Simulation summary

Task: estimate the DFT-r2SCAN result for TiO (space group P-62m).
Answer: magnetic moment 0.0 μB/atom